Simulation summary

Task: estimate the r²SCAN result for an O atom (bonded to 2 In, 1 Ga and 1 Zn; 3.71 Å from the defect) at an O vacancy (charge 0; the missing O was bonded to 2 In and 2 Zn; nearest metals In at 1.5 Å, Zn at 2.3 Å, In at 2.3 Å, Zn at 3.3 Å and Ga at 3.4 Å) in low-density a-InGaZnO₄ model with ρ = 5.24 g·cm⁻³ (remark: such values missed their lab check; a learned potential made the glass; the sign means little, as η is near 1).
Answer: quadrupole coupling C_Q of ¹⁷O -1.58 MHz and field-gradient asymmetry η 0.94